Simulation summary

- dissociation of adsorbed HCOOH into adsorbed CHOH and O on Cl-precovered Mo(110) (8.9 Cl atoms per nm²), periodic surface cell of 1.12 square nanometres: harmonic transition-state theory on optB88-vdW//rev-vdW-DF2 (remark: the same calculation in rev-vdW-DF2 missed its lab check on clean surfaces' barriers; the layer rearranges into a higher form than its reference, and a lower one may exist) log10 of the forward rate constant in s⁻¹ (200 °C) 3.9, log10 of the forward rate constant in s⁻¹ (300 °C) 4.9, log10 of the forward rate constant in s⁻¹ (400 °C) 5.6, log10 of the backward rate constant in s⁻¹ (300 °C, per site at unit coverages) 4.3
- step in which adsorbed BH3 and adsorbed F react to give adsorbed BH2 and adsorbed HF on Ir(111): harmonic transition-state theory on RPBE//rev-vdW-DF2 log10 of the forward rate constant in s⁻¹ (200 °C, per site at unit coverages) 8.1, log10 of the forward rate constant in s⁻¹ (300 °C, per site at unit coverages) 9.0, log10 of the forward rate constant in s⁻¹ (400 °C, per site at unit coverages) 9.6, log10 of the backward rate constant in s⁻¹ (300 °C, per site at unit coverages) 6.1